We ran DFT (PBEsol) on the (110) surface of FeCo2Pt5Ni2 (P2/m) (6.9 Å film) and found that its electron work function is 5.16 eV.
When Ba2GaTe4 (P21/m) is calculated with HSE06 hybrid DFT (remark: doubtful), the electronic density of states near the Fermi level (within about 0.4 eV) is 0.016 states/eV per atom.